We ran r2SCAN on a nearest-neighbor Oᵢ–Oᵢ pair in zinc blende SiGe (ordered phase of the alloy, net charge 0, Cs point symmetry) and found that its smallest bond length r(O–Si) at the defect centre (64-site cell, one-point Brillouin-zone sampling) is 1.615 Å, its O–Si bond distance (2nd shortest at the defect center) in a 64-site supercell with single-k-point sampling is 1.617 Å and its total magnetic moment (spin contribution) is 0 μ_B. When a surface O atom (bonded to Si, and to Ru of the adsorbate; 0.3 Å below the adsorbate-free surface's top heavy atom) beside the adsorbed product of the step O-Ru(C5H5)* + H2O + H2O → O-Ru(OH)* + CpH + H2O (earlier: RuCp2 binds at O-H and loses Cp as CpH) on hydroxylated α-cristobalite SiO₂(101) (single silanols, 4.9 OH/nm²) (θ = 0.61 nm⁻²) is calculated with r2SCAN+rVV10 (remark: the product may have lower forms), the O-Si bond distance is 1.59 Å and the surface–adsorbate O–Ru bond length is 1.94 Å.